compound	case	theory	remark	result
a free-standing (100) film of 8 cation layers cut from polar orthorhombic (Pca21) Hf0.5Zr0.5O2	polar axis c, Hf and Zr in alternate planes, with 2 H2O taken up on each face per 26 Å² cell	r²SCAN+rVV10	not checked against measurements	mean bond length in cation layer 7 (counted from the polarization's positive face) 2.136 Å; mean bond length in cation layer 8 (counted from the polarization's positive face) 2.132 Å
polar o-phase (Pca21) HfO2 (001) film with 12 layers of metal ions and vacuum on both sides	polar axis c, with 1 × (OH⁻ added on the positive face and H⁺ added on the negative face) per 26 Å² cell	r²SCAN+rVV10	not checked against measurements	mean bond length in cation layer 7 (counted from the polarization's positive face) 2.131 Å; mean bond length in cation layer 8 (counted from the polarization's positive face) 2.131 Å; mean bond length in cation layer 9 (counted from the polarization's positive face) 2.131 Å; mean bond length in cation layer 10 (counted from the polarization's positive face) 2.131 Å; mean bond length in cation layer 11 (counted from the polarization's positive face) 2.131 Å; mean bond length in cation layer 12 (counted from the polarization's positive face) 2.095 Å
unsupported (0001) nanosheet of 7 cation layers taken from the wurtzite polymorph of GaN (P6_3mc)	bare	r²SCAN+rVV10	not checked against measurements	mean bond length in cation layer 7 (counted from the polarization's positive face) 1.895 Å
polar o-phase (Pca21) ZrO2 (101) film with 12 layers of metal ions and vacuum on both sides	polar axis c, 1×2 cell, with 1 × (O²⁻ added on the positive face and O²⁻ taken off on the negative face) per 74 Å² cell	r²SCAN+rVV10	not checked against measurements	mean bond length in cation layer 7 (counted from the polarization's positive face) 2.149 Å; mean bond length in cation layer 8 (counted from the polarization's positive face) 2.148 Å; mean bond length in cation layer 9 (counted from the polarization's positive face) 2.148 Å; mean bond length in cation layer 10 (counted from the polarization's positive face) 2.148 Å; mean bond length in cation layer 11 (counted from the polarization's positive face) 2.130 Å; mean bond length in cation layer 12 (counted from the polarization's positive face) 2.074 Å
unsupported (0001) nanosheet of 10 cation layers taken from the wurtzite polymorph of AlN (P6_3mc)	bare	r²SCAN+rVV10	not checked against measurements	mean bond length in cation layer 7 (counted from the polarization's positive face) 1.882 Å; mean bond length in cation layer 8 (counted from the polarization's positive face) 1.881 Å; mean bond length in cation layer 9 (counted from the polarization's positive face) 1.871 Å; mean bond length in cation layer 10 (counted from the polarization's positive face) 1.842 Å
a free-standing (001) film of 16 cation layers cut from rutile (P42/mnm) SnO2	bare	r²SCAN+rVV10	not checked against measurements	mean bond length in cation layer 7 (counted from the surface, mean of both faces) 2.060 Å; mean bond length in cation layer 8 (counted from the surface, mean of both faces) 2.061 Å
freestanding (210)-oriented film of rocksalt MgO (Fm-3m, 16 cation layers thick)	2×1 cell, with 2 H2O taken up on each face per 39 Å² cell	r²SCAN+rVV10	not checked against measurements	mean bond length in cation layer 7 (counted from the surface, mean of both faces) 2.093 Å; mean bond length in cation layer 8 (counted from the surface, mean of both faces) 2.094 Å